We ran r2SCAN on an In atom (neighbours O at 2.04, 2.11, 2.20 and 2.27 Å; nearest metal In at 3.09 Å; 2.08 Å from the defect) with the most spin in its sphere at an O vacancy (charge +1; the missing O was bonded to 3 In; nearest metals In at 2.1 Å, In at 2.2 Å, In at 2.3 Å, Zn at 2.9 Å and Ga at 3.4 Å) in amorphous InGaZnO4 (cooled at 3 K/ps) (remark: not checked against measurements; a learned potential made the glass; this method's Ga and In couplings were 30 to 70% too small in two measured radicals; the isotropic part lacks core polarization; this form is never the stable one in HSE06) and found that its ¹¹⁵In isotropic hyperfine coupling constant is 2605 MHz, its smallest-magnitude principal value of the ¹¹⁵In hyperfine tensor is 2551 MHz, its intermediate-magnitude principal value of the ¹¹⁵In hyperfine tensor is 2556 MHz and its strongest principal hyperfine coupling to the indium-115 nucleus is 2708 MHz.